Simulation summary

crystal	method	Hirshfeld charge of Ta in the first product [e]	length of the newly formed H–Br bond in the second product [Å]	Mayer bond order (MBO) of the newly formed H–Br bond in the second product
gas-phase abstraction from TaBr5 by atomic hydrogen to form TaBr4 and HBr	ωB97X-D3(BJ)	0.42	1.42	0.99